BiBaSbB2O7 (R3, No. 146) was studied in RPA@r2SCAN, where its E_f equals -2.23 eV/atom. Within r2SCAN meta-GGA, NaBrF (I4/mmm, No. 139) is found to have an average electron effective mass of 0.83 m0. Pd12Mn3V (P4/mmm, No. 123) was studied in SevenNet-0 (machine-learned potential), where its E_f equals -0.23 eV/atom. ZnCd2MgS4 (P-42m, No. 111) was studied in r2SCAN meta-GGA, where its average electron effective mass equals 0.20 m0. Within r2SCAN+rVV10, Sn3NbS2Se6 (P2/m, No. 10) (-1.5% uniaxial deformation along [001], cell otherwise fixed) is found to have a density of states within about 0.4 eV of the Fermi energy of 0.224 states/eV per atom, an E_strain of 2.207 meV/atom and an axial stress under uniaxial loading (tensile positive) of -1.821 GPa. C4H5F3O3 (P-1, No. 2) (pressure: 4.5 GPa) was studied in r2SCAN+D3(BJ), where its calculated lowest direct band-gap energy E_dir equals 5.392 eV. Within WC, SnIn2Au6 (C2/m, No. 12) (remark: doubtful: it relaxed to a cell whose proportions differ from the given one's by over 8%) is found to have a volume of 19.4 Å^3/atom. Within optB88-vdW, PbRhTiLi (F-43m, No. 216) (lattice fixed to that of LiZrRhPb) is found to have a bulk modulus of 75 GPa. ZrCr2S4 (C2/m, No. 12) (opposite spins on successive (010) layers) was studied in HSE06 hybrid DFT, where its calculated E_g equals 0.00 eV. FeCoSi (Pnma) (-1.2% biaxial strain in the (010) plane) was studied in HSE06 hybrid DFT, where its calculated E_g equals 0.00 eV. V3ZrS5Te3 (P3m1, No. 156) (lattice fixed to that of ZrMo3S5Te3) was studied in PBEsol+DMFT, where its max. long-lived d moment (PM state) equals 0.661 μ_B, its highest instantaneous on-site magnetic moment of the d electrons equals 1.938 μ_B and its quasiparticle mass enhancement 1/Z equals 1.540. SeO2 (P4_2/mnm, No. 136) was studied in PBEsol+D3(BJ), where its density of states within about 0.2 eV of the Fermi energy equals 0.047 states/eV per atom.